When a short-circuited Rh(001)/KNbO$_3$(001)/Rh(001) capacitor with a tetragonal P4mm film (17 cation planes thick, ending in KO, fcc Rh strained to fit the film, abrupt single-domain model, at the interface that the polarization points away from) is calculated with r2SCAN+rVV10 (remark: not checked against measurements), the d(outermost film cations–first electrode plane) is 2.52 Å, the buckling of the first electrode layer is 0.31 Å, the QTAIM charge per unit area on the closer half of the electrode is 1.63 e/nm², the average Bader charge per O atom in the film's outermost O layer is -1.08 e and the maximum height of the film's O atoms above its outermost cation plane is 0.40 Å.
We ran r2SCAN+rVV10 on the Mo/o-HfO$_2$/Mo stack in short circuit ((001)-oriented Pca2_1 film, (110)-oriented metal) (8 cation planes thick, bcc Mo strained to fit the film, abrupt single-domain model, polarization counted from cubic fluorite, at the interface that the polarization points away from) (remark: not checked against measurements) and found that its d(outermost film cations–first electrode plane) is 2.80 Å, its buckling of the first electrode layer is 0.27 Å, its QTAIM charge per unit area on the closer half of the electrode is 3.15 e/nm², its average Bader charge per O atom in the film's outermost O layer is -1.24 e and its maximum height of the film's O atoms above its outermost cation plane is 1.49 Å.
When a shorted capacitor of polar (Pca21) ZrO2 (001) between Mo(110) electrodes (6 cation planes thick, bcc Mo strained to fit the film, abrupt single-domain model, polarization counted from cubic fluorite, at the interface that the polarization points toward) is calculated with r2SCAN+rVV10 (remark: not checked against measurements; the film reconstructed here), the d(outermost film cations–first electrode plane) is 2.57 Å, the buckling of the first electrode layer is 0.32 Å, the QTAIM charge per unit area on the closer half of the electrode is 0.43 e/nm², the average Bader charge per O atom in the film's outermost O layer is -1.26 e and the maximum height of the film's O atoms above its outermost cation plane is 1.13 Å.
We ran r2SCAN+rVV10 on the Ni/o-Hf$_{0.5}$Zr$_{0.5}$O$_2$/Ni stack in short circuit ((001)-oriented Pca2_1 film, (110)-oriented metal) (8 cation planes thick, ordered alloy, fcc Ni strained to fit the film, abrupt single-domain model, polarization counted from cubic fluorite, at the interface that the polarization points toward) (remark: not checked against measurements; the film reconstructed here) and found that its d(outermost film cations–first electrode plane) is 2.19 Å, its buckling of the first electrode layer is 0.19 Å, its QTAIM charge per unit area on the closer half of the electrode is -1.50 e/nm², its mean magnetic moment in the electrode's first plane is 0.60 μB, its average Bader charge per O atom in the film's outermost O layer is -1.27 e and its maximum height of the film's O atoms above its outermost cation plane is 0.61 Å.
We ran r2SCAN+rVV10 on the TaN/ZnO/TaN stack in short circuit ((0001)-oriented wurtzite film, Ta-terminated (111) electrodes) (8 cation planes thick, rock-salt TaN strained to fit the film, single domain, at the interface that the polarization points toward) (remark: not checked against measurements; an interface reacted; the film reconstructed here) and found that its d(outermost film cations–first electrode plane) is 3.18 Å, its buckling of the first electrode layer is 0.00 Å, its QTAIM charge per unit area on the closer half of the electrode is 12.14 e/nm², its average Bader charge per O atom in the film's outermost O layer is -1.35 e and its maximum height of the film's O atoms above its outermost cation plane is 2.05 Å.
We ran r2SCAN+rVV10 on the W/o-Hf$_{0.5}$Zr$_{0.5}$O$_2$/W stack in short circuit ((001)-oriented Pca2_1 film, (110)-oriented metal) (8 cation planes thick, ordered alloy, bcc W strained to fit the film, single domain, polarization counted from cubic fluorite, with Si in place of all the outermost cations at its top interface, polarized toward the top interface, at the interface that the polarization points away from) (remark: not checked against measurements) and found that its d(outermost film cations–first electrode plane) is 2.78 Å, its buckling of the first electrode layer is 0.24 Å, its QTAIM charge per unit area on the closer half of the electrode is 3.18 e/nm², its average Bader charge per O atom in the film's outermost O layer is -1.26 e and its maximum height of the film's O atoms above its outermost cation plane is 1.47 Å.
We ran r2SCAN+rVV10 on a shorted capacitor of tetragonal (P4mm) BaTiO3 (001) between RuO2-ended SrRuO3(001) electrodes (17 cation planes thick, ending in BaO, cubic perovskite SrRuO3 strained to fit the film, abrupt single-domain model, with Pb in place of all the outermost cations at its top interface, polarized away from the top interface, at the interface that the polarization points toward) (remark: not checked against measurements) and found that its d(outermost film cations–first electrode plane) is 1.97 Å, its buckling of the first electrode layer is 0.03 Å, its QTAIM charge per unit area on the closer half of the electrode is -1.87 e/nm², its average Bader charge per O atom in the film's outermost O layer is -1.19 e and its maximum height of the film's O atoms above its outermost cation plane is -0.11 Å.
When a shorted capacitor of monoclinic (P21/c) ZrO2 (001) between Ti-ended TiN(111) electrodes (8 cation planes thick, clamped to the polar phase's lattice, twofold axis a along the polar phase's long axis, rock-salt TiN strained to fit the film, abrupt single-domain model, at the wider of its two interfaces) is calculated with r2SCAN+rVV10 (remark: not checked against measurements; the film reconstructed here), the d(outermost film cations–first electrode plane) is 2.67 Å, the buckling of the first electrode layer is 0.16 Å, the QTAIM charge per unit area on the closer half of the electrode is 5.93 e/nm², the average Bader charge per O atom in the film's outermost O layer is -1.42 e and the maximum height of the film's O atoms above its outermost cation plane is 1.49 Å.
When a short-circuited Au(001)/BaTiO$_3$(001)/Au(001) capacitor with a tetragonal P4mm film (16 cation planes thick, ending in TiO2 below and BaO above, fcc Au strained to fit the film, abrupt single-domain model, polarized toward the top interface, reached by spontaneous reversal from the opposite polarity, at the interface that the polarization points toward) is calculated with r2SCAN+rVV10 (remark: not checked against measurements), the d(outermost film cations–first electrode plane) is 3.21 Å, the buckling of the first electrode layer is 0.12 Å, the QTAIM charge per unit area on the closer half of the electrode is -1.74 e/nm², the average Bader charge per O atom in the film's outermost O layer is -1.24 e and the maximum height of the film's O atoms above its outermost cation plane is -0.17 Å.
We ran r2SCAN+rVV10 on a Hf$_{0.5}$Zr$_{0.5}$O$_2$(001) thin-film capacitor (polar Pca21 phase, NiO$_2$-terminated LaNiO$_3$(001) electrodes, short-circuited) (8 cation planes thick, ordered alloy, cubic perovskite LaNiO3 strained to fit the film, abrupt single-domain model, polarization counted from cubic fluorite, at the interface that the polarization points away from) (remark: not checked against measurements; the electrode is strained by up to 6.2%; an electrode reconstructed) and found that its d(outermost film cations–first electrode plane) is 2.56 Å, its buckling of the first electrode layer is 1.03 Å, its QTAIM charge per unit area on the closer half of the electrode is -1.16 e/nm², its average Bader charge per O atom in the film's outermost O layer is -1.04 e and its maximum height of the film's O atoms above its outermost cation plane is 0.92 Å.
When the Ru/o-Hf$_{0.5}$Zr$_{0.5}$O$_2$/Ru stack in short circuit ((111)-oriented Pca2_1 film, (0001)-oriented metal) (6 cation planes thick, ordered alloy, hcp Ru strained to fit the film, abrupt single-domain model, polarization counted from cubic fluorite, at the interface that the polarization points toward) is calculated with r2SCAN+rVV10 (remark: not checked against measurements), the d(outermost film cations–first electrode plane) is 2.80 Å, the buckling of the first electrode layer is 0.16 Å, the QTAIM charge per unit area on the closer half of the electrode is -0.75 e/nm², the average Bader charge per O atom in the film's outermost O layer is -1.27 e and the maximum height of the film's O atoms above its outermost cation plane is 0.79 Å.
When the CoAl/Al$_{0.67}$Sc$_{0.33}$N/CoAl stack in short circuit ((0001)-oriented wurtzite film, Co-terminated (001) electrodes) (8 cation planes thick, ordered alloy with zigzag chains of the rarer cation, CsCl-type CoAl strained to fit the film, abrupt single-domain model, at the interface that the polarization points toward) is calculated with r2SCAN+rVV10 (remark: not checked against measurements), the d(outermost film cations–first electrode plane) is 1.71 Å, the buckling of the first electrode layer is 0.28 Å, the QTAIM charge per unit area on the closer half of the electrode is -3.96 e/nm², the average Bader charge per N atom in the film's outermost N layer is -2.16 e and the maximum height of the film's N atoms above its outermost cation plane is -0.34 Å.
We ran r2SCAN+rVV10 on a shorted capacitor of tetragonal (P4mm) PbTiO3 (001) between RuO2-ended SrRuO3(001) electrodes (17 cation planes thick, ending in PbO, cubic perovskite SrRuO3 strained to fit the film, abrupt single-domain model, with Ba in place of all the outermost cations at its top interface, polarized toward the top interface, at the interface that the polarization points toward) (remark: not checked against measurements) and found that its d(outermost film cations–first electrode plane) is 1.93 Å, its buckling of the first electrode layer is 0.02 Å, its QTAIM charge per unit area on the closer half of the electrode is -2.36 e/nm², its average Bader charge per O atom in the film's outermost O layer is -1.22 e and its maximum height of the film's O atoms above its outermost cation plane is -0.21 Å.
When (0001)-oriented wurtzite Ga$_{0.67}$Sc$_{0.33}$N between shorted (111)-oriented aluminum electrodes (8 cation planes thick, ordered alloy with zigzag chains of the rarer cation, fcc Al strained to fit the film, single domain, at the interface that the polarization points away from) is calculated with r2SCAN+rVV10 (remark: not checked against measurements; an electrode reconstructed; an interface reacted), the d(outermost film cations–first electrode plane) is 2.48 Å, the buckling of the first electrode layer is 1.32 Å, the QTAIM charge per unit area on the closer half of the electrode is 24.57 e/nm², the average Bader charge per N atom in the film's outermost N layer is -2.35 e and the maximum height of the film's N atoms above its outermost cation plane is 2.96 Å.
We ran r2SCAN+rVV10 on a zero-bias junction of FE ZrO$_2$(001) (Pca2_1) with Mo-terminated MoN(0001) on both sides (8 cation planes thick, NiAs-type MoN strained to fit the film, abrupt single-domain model, polarization counted from cubic fluorite, at the interface that the polarization points toward) (remark: not checked against measurements; the electrode is strained by up to 7.6%) and found that its d(outermost film cations–first electrode plane) is 2.61 Å, its buckling of the first electrode layer is 0.12 Å, its QTAIM charge per unit area on the closer half of the electrode is -0.38 e/nm², its average Bader charge per O atom in the film's outermost O layer is -1.24 e and its maximum height of the film's O atoms above its outermost cation plane is 0.49 Å.
When a shorted capacitor of polar (Pca21) Hf0.5Zr0.5O2 (001) between Ti-ended TiN(111) electrodes (8 cation planes thick, ordered alloy, rock-salt TiN strained to fit the film, abrupt single-domain model, polarization counted from cubic fluorite, with 1/6 O added for each outermost cation at its top interface, polarized away from the top interface, at the interface that the polarization points toward) is calculated with r2SCAN+rVV10 (remark: not checked against measurements; the film became distorted at an interface; the film reconstructed here), the d(outermost film cations–first electrode plane) is 2.63 Å, the buckling of the first electrode layer is 0.20 Å, the QTAIM charge per unit area on the closer half of the electrode is 5.86 e/nm², the average Bader charge per O atom in the film's outermost O layer is -1.41 e and the maximum height of the film's O atoms above its outermost cation plane is 1.53 Å.
We ran r2SCAN+rVV10 on the Mo/o-Hf$_{0.5}$Zr$_{0.5}$O$_2$/Mo stack in short circuit ((001)-oriented Pca2_1 film, (110)-oriented metal) (8 cation planes thick, ordered alloy, bcc Mo strained to fit the film, abrupt single-domain model, polarization counted from cubic fluorite, with 1/2 O removed and 1/2 F added for each outermost cation at its top interface, polarized away from the top interface, at the interface that the polarization points toward) (remark: not checked against measurements; the film reconstructed here) and found that its d(outermost film cations–first electrode plane) is 2.57 Å, its buckling of the first electrode layer is 0.32 Å, its QTAIM charge per unit area on the closer half of the electrode is 0.38 e/nm², its average Bader charge per O atom in the film's outermost O layer is -1.26 e and its maximum height of the film's O atoms above its outermost cation plane is 1.09 Å.
When a shorted capacitor of monoclinic (P21/c) HfO2 (001) between W(110) electrodes (8 cation planes thick, clamped to the polar phase's lattice, twofold axis a along the polar phase's long axis, bcc W strained to fit the film, abrupt single-domain model, at the wider of its two interfaces) is calculated with r2SCAN+rVV10 (remark: not checked against measurements; the film reconstructed here), the d(outermost film cations–first electrode plane) is 2.76 Å, the buckling of the first electrode layer is 0.28 Å, the QTAIM charge per unit area on the closer half of the electrode is 1.41 e/nm², the average Bader charge per O atom in the film's outermost O layer is -1.27 e and the maximum height of the film's O atoms above its outermost cation plane is 1.15 Å.
When (0001)-oriented wurtzite AlN between shorted (111)-oriented copper electrodes (8 cation planes thick, fcc Cu strained to fit the film, abrupt single-domain model, at the interface that the polarization points away from) is calculated with r2SCAN+rVV10 (remark: not checked against measurements), the d(outermost film cations–first electrode plane) is 2.47 Å, the buckling of the first electrode layer is 0.20 Å, the QTAIM charge per unit area on the closer half of the electrode is 3.43 e/nm², the average Bader charge per N atom in the film's outermost N layer is -2.13 e and the maximum height of the film's N atoms above its outermost cation plane is 0.63 Å.
When a short-circuited Ag(001)/BaTiO$_3$(001)/Ag(001) capacitor with a tetragonal P4mm film (17 cation planes thick, ending in TiO2, fcc Ag strained to fit the film, abrupt single-domain model, at the interface that the polarization points away from) is calculated with r2SCAN+rVV10 (remark: not checked against measurements), the d(outermost film cations–first electrode plane) is 2.50 Å, the buckling of the first electrode layer is 0.00 Å, the QTAIM charge per unit area on the closer half of the electrode is 1.17 e/nm², the average Bader charge per O atom in the film's outermost O layer is -1.23 e and the maximum height of the film's O atoms above its outermost cation plane is 0.15 Å.
We ran r2SCAN+rVV10 on the NbN/ZnO/NbN stack in short circuit ((0001)-oriented wurtzite film, N-terminated (111) electrodes) (8 cation planes thick, rock-salt NbN strained to fit the film, abrupt single-domain model, at the interface that the polarization points away from) (remark: not checked against measurements; an electrode reconstructed) and found that its d(outermost film cations–first electrode plane) is 2.60 Å, its buckling of the first electrode layer is 0.00 Å, its QTAIM charge per unit area on the closer half of the electrode is 2.16 e/nm², its average Bader charge per O atom in the film's outermost O layer is -1.26 e and its maximum height of the film's O atoms above its outermost cation plane is 0.65 Å.
When the HfN/GaN/HfN stack in short circuit ((0001)-oriented wurtzite film, N-terminated (111) electrodes) (8 cation planes thick, rock-salt HfN strained to fit the film, abrupt single-domain model, at the interface that the polarization points away from) is calculated with r2SCAN+rVV10 (remark: not checked against measurements; an electrode reconstructed), the d(outermost film cations–first electrode plane) is 3.39 Å, the buckling of the first electrode layer is 0.00 Å, the QTAIM charge per unit area on the closer half of the electrode is 4.92 e/nm², the average Bader charge per N atom in the film's outermost N layer is -1.66 e and the maximum height of the film's N atoms above its outermost cation plane is 0.66 Å.
We ran r2SCAN+rVV10 on (0001)-oriented wurtzite AlN between shorted (110)-oriented niobium electrodes (8 cation planes thick, bcc Nb strained to fit the film, abrupt single-domain model, at the interface that the polarization points toward) (remark: not checked against measurements) and found that its d(outermost film cations–first electrode plane) is 2.53 Å, its buckling of the first electrode layer is 0.28 Å, its QTAIM charge per unit area on the closer half of the electrode is -0.01 e/nm², its average Bader charge per N atom in the film's outermost N layer is -2.41 e and its maximum height of the film's N atoms above its outermost cation plane is -0.61 Å.
When a short-circuited V(001)/BaTiO$_3$(001)/V(001) capacitor with a tetragonal P4mm film (16 cation planes thick, ending in TiO2 below and BaO above, bcc V strained to fit the film, abrupt single-domain model, polarized away from the top interface, reached by spontaneous reversal from the opposite polarity, at the interface that the polarization points toward) is calculated with r2SCAN+rVV10 (remark: not checked against measurements; the electrode is strained by up to 5.9%), the d(outermost film cations–first electrode plane) is 1.92 Å, the buckling of the first electrode layer is 0.00 Å, the QTAIM charge per unit area on the closer half of the electrode is 3.75 e/nm², the average Bader charge per O atom in the film's outermost O layer is -1.30 e and the maximum height of the film's O atoms above its outermost cation plane is -0.01 Å.
When (0001)-oriented wurtzite Al$_{0.67}$Sc$_{0.33}$N between shorted (111)-oriented platinum electrodes (8 cation planes thick, ordered alloy with zigzag chains of the rarer cation, fcc Pt strained to fit the film, abrupt single-domain model, with 1/3 N added for each outermost cation at its top interface, polarized away from the top interface, at the interface that the polarization points away from) is calculated with r2SCAN+rVV10 (remark: not checked against measurements), the d(outermost film cations–first electrode plane) is 2.92 Å, the buckling of the first electrode layer is 0.19 Å, the QTAIM charge per unit area on the closer half of the electrode is 1.32 e/nm², the average Bader charge per N atom in the film's outermost N layer is -1.42 e and the maximum height of the film's N atoms above its outermost cation plane is 1.89 Å.
When WZ Al$_{0.67}$Sc$_{0.33}$N(0001) between N-terminated WN(0001) plates with no voltage across them (8 cation planes thick, ordered alloy with zigzag chains of the rarer cation, NiAs-type WN strained to fit the film, abrupt single-domain model, at the interface that the polarization points away from) is calculated with r2SCAN+rVV10 (remark: not checked against measurements; an electrode reconstructed), the d(outermost film cations–first electrode plane) is 2.21 Å, the buckling of the first electrode layer is 0.15 Å, the QTAIM charge per unit area on the closer half of the electrode is -1.97 e/nm², the average Bader charge per N atom in the film's outermost N layer is -1.58 e and the maximum height of the film's N atoms above its outermost cation plane is 0.75 Å.
When a shorted capacitor of tetragonal (P4mm) BaTiO3 (001) between O-ended RuO2(110) electrodes (11 cation planes thick, ending in TiO2, rutile RuO2 strained to fit the film, abrupt single-domain model, at the interface that the polarization points toward) is calculated with r2SCAN+rVV10 (remark: not checked against measurements), the d(outermost film cations–first electrode plane) is 1.63 Å, the buckling of the first electrode layer is 0.06 Å, the QTAIM charge per unit area on the closer half of the electrode is -1.01 e/nm², the average Bader charge per O atom in the film's outermost O layer is -1.13 e and the maximum height of the film's O atoms above its outermost cation plane is 0.73 Å.
We ran r2SCAN+rVV10 on a NiAl(001)/BaTiO$_3$(001)/NiAl(001) capacitor (P4mm film, Ni-terminated electrodes) under short-circuit boundary conditions (17 cation planes thick, ending in TiO2, CsCl-type NiAl strained to fit the film, abrupt single-domain model, at the interface that the polarization points toward) (remark: not checked against measurements) and found that its d(outermost film cations–first electrode plane) is 1.86 Å, its buckling of the first electrode layer is 0.00 Å, its QTAIM charge per unit area on the closer half of the electrode is 1.05 e/nm², its average Bader charge per O atom in the film's outermost O layer is -1.22 e and its maximum height of the film's O atoms above its outermost cation plane is -0.04 Å.
We ran r2SCAN+rVV10 on a NbN/Hf$_{0.5}$Zr$_{0.5}$O$_2$/NbN capacitor (polar Pca2_1 (001) film, (110) electrodes, short-circuited) (8 cation planes thick, ordered alloy, rock-salt NbN strained to fit the film, abrupt single-domain model, polarization counted from cubic fluorite, at the interface that the polarization points away from) (remark: not checked against measurements; the film reconstructed here) and found that its d(outermost film cations–first electrode plane) is 2.47 Å, its buckling of the first electrode layer is 0.55 Å, its QTAIM charge per unit area on the closer half of the electrode is 1.73 e/nm², its average Bader charge per O atom in the film's outermost O layer is -1.33 e and its maximum height of the film's O atoms above its outermost cation plane is 1.27 Å.
We ran r2SCAN+rVV10 on a shorted capacitor of polar (Pca21) ZrO2 (001) between N-ended WN(0001) electrodes (8 cation planes thick, NiAs-type WN strained to fit the film, abrupt single-domain model, polarization counted from cubic fluorite, at the interface that the polarization points toward) (remark: not checked against measurements; the electrode is strained by up to 6.8%; an electrode reconstructed; the film reconstructed here) and found that its d(outermost film cations–first electrode plane) is 2.14 Å, its buckling of the first electrode layer is 1.38 Å, its QTAIM charge per unit area on the closer half of the electrode is -3.82 e/nm², its average Bader charge per O atom in the film's outermost O layer is -1.26 e and its maximum height of the film's O atoms above its outermost cation plane is 0.15 Å.
We ran r2SCAN+rVV10 on a short-circuited metal-insulator-metal stack of hexagonal wurtzite AlN(0001) with NiO$_2$-terminated LaNiO$_3$(001) on both sides (8 cation planes thick, cubic perovskite LaNiO3 strained to fit the film, single domain, at the interface that the polarization points toward) (remark: not checked against measurements; an electrode reconstructed; an interface reacted) and found that its d(outermost film cations–first electrode plane) is 1.94 Å, its buckling of the first electrode layer is 0.75 Å, its QTAIM charge per unit area on the closer half of the electrode is -7.37 e/nm², its average Bader charge per N atom in the film's outermost N layer is -2.37 e and its maximum height of the film's N atoms above its outermost cation plane is -0.52 Å.
We ran r2SCAN+rVV10 on the Ru/o-HfO$_2$/Ru stack in short circuit ((001)-oriented Pca2_1 film, (0001)-oriented metal) (8 cation planes thick, hcp Ru strained to fit the film, abrupt single-domain model, polarization counted from cubic fluorite, at the interface that the polarization points toward) (remark: not checked against measurements; the electrode is strained by up to 6.4%) and found that its d(outermost film cations–first electrode plane) is 2.54 Å, its buckling of the first electrode layer is 0.31 Å, its QTAIM charge per unit area on the closer half of the electrode is -1.45 e/nm², its average Bader charge per O atom in the film's outermost O layer is -1.24 e and its maximum height of the film's O atoms above its outermost cation plane is 0.47 Å.